Computed values

Q: What does r2SCAN give for WMoN2 in P3m1 (remark: doubtful: it includes the strain energy of another functional's geometry)?
A: The heat of formation is -0.16 eV per atom.

Q: What does PBEsol give for Mo₃N₇W₄ in P6̄m2, hexagonal?
A: The heat of formation is -0.42 eV per atom.

Task: estimate the r2SCAN+rVV10 result for GeSb2Te4 in R3m (remark: doubtful: it includes the strain energy of another functional's geometry).
Answer: heat of formation -0.10 eV per atom
When GeSb2Te4 (phase not stated) is measured, the formation enthalpy is -92 kJ/mol.

Q: What does rSCAN give for SiGe3 in Cmcm (remark: doubtful: it includes the strain energy of another functional's geometry)?
A: The heat of formation is 0.01 eV per atom.

Q: What does PBEsol give for H₄Li₄Rh in I4/m, tetragonal?
A: The heat of formation is -0.45 eV per atom.

Q: What does SevenNet-0 (machine-learned potential) give for ordered Hf₀.₂₅Ti₀.₇₅O₂ in I4̄2m, tetragonal?
A: The heat of formation is -3.12 eV per atom.

Task: estimate the optB86b-vdW result for As₂Be₂Ca in P3̄m1, trigonal (remark: doubtful: it includes the strain energy of another functional's geometry).
Answer: heat of formation -0.65 eV per atom

Task: estimate the PET-MAD-S 1.6 (machine-learned potential) result for AgMgN in Pnma, orthorhombic.
Answer: heat of formation -0.04 eV per atom